Computed values

crystal; system; theory; remark; ⁶⁷Zn NQCC (C_Q) [MHz]; EFG asymmetry parameter η
amorphous GaZnO_x (Ga/Zn = 1/5); "Zn atom (neighbours O at 2.00, 2.01, 2.02 and 2.16 Å; H at 1.77 Å; nearest metal Zn at 2.92 Å; 1.77 Å from the defect) at interstitial H (charge -1; as H on metal; nearest metals Zn at 1.8 Å, Zn at 1.8 Å, Zn at 2.6 Å, Zn at 2.8 Å and Zn at 2.8 Å)"; HSE06 on r2SCAN geometries; "such values missed their lab check; a learned potential made the glass; usually not the lowest form at this charge"; -4.1; 0.54